| Compound | Symmetry | System | Method | Remark | Result | experiment |
|---|---|---|---|---|---|---|
| GaNa4I2Cl3 | Cm | - | WC | doubtful: it includes the strain energy of another functional's geometry | E_form -1.43 eV atom⁻¹ | - |
| AuCsO | Cmcm | - | DFT (PBEsol) | - | electron effective mass 1.05 m_e | - |
| Al2BP3 | P3m1 | (0001) biaxial strain, ε = -1.5% | r2SCAN meta-GGA | - | lattice parameter a 3.599 Å; length of lattice vector c 9.181 Å; calculated density 2.543 g cm⁻³; average nearest-neighbour interatomic distance 2.159 Å; shortest B–X distance (X in the first shell) 1.973 Å; longest B–neighbour distance in the first coordination sphere 2.168 Å | - |
| IrTiGe | P-6m2 | - | r2SCAN meta-GGA | - | electronic density of states near the Fermi level (within about 0.2 eV) 0.656 states/eV per atom; average Fermi velocity 4.304 10⁵ m/s; polarization-averaged intraband plasma energy 5.144 eV; unscreened plasma energy in the basal plane 4.486 eV; Drude plasma frequency for light polarized along c 6.256 eV; direction-averaged ρλ 9.707 10⁻¹⁶ Ω m² | - |
| β-gallium nitride | - | (110) biaxial strain, ε_∥ = +2.4%, ε_⊥ = 0 | PBEsol+D3(BJ) | - | calculated smallest valence-to-conduction band gap at the same k-point 1.401 eV | unstrained GaN (zincblende, F-43m): band gap = 3.27 eV (direct) |
| AlSb | F-43m | -3.6% biaxial strain in the (001) plane | DD-RSH-CAM | - | calculated bandgap 1.36 eV | unstrained AlSb (sphalerite, F-43m): band gap = 1.6 eV (298 K) |
| CsCaScF6 | P-6 | - | DFT (PBEsol) | - | lowest q = 0 optical phonon frequency ν_opt (minus sign if imaginary) 67.86 cm⁻¹; average high-frequency dielectric constant 2.798; directionally averaged long-wavelength refractive index 1.673; birefringence (n_e − n_o) 0.073 | - |
| TiTa4Mo | C2/m | -0.75% uniaxial strain along [100] | AM05 | - | electronic density of states near the Fermi level (within about 0.2 eV) 1.324 states/eV per atom | - |
| Mg4Rb2KCsAs4 | I4mm | - | DFT (PBEsol) | - | lowest q = 0 optical phonon frequency ν_opt (minus sign if imaginary) 61.58 cm⁻¹ | - |
| ZnCuZr2 | P4/mmm | - | AM05 | - | E_form -0.19 eV atom⁻¹ | - |
| Ga3Rh2Pd | P4/mmm | - | PET-OMat-S (machine-learned potential) | - | E_form -0.62 eV atom⁻¹ | - |
| Li2TeIBr5 | Cm | +1% uniaxial deformation along [100] | rVV10 | - | lowest q = 0 optical phonon frequency ν_opt (minus sign if imaginary) 56.10 cm⁻¹ | - |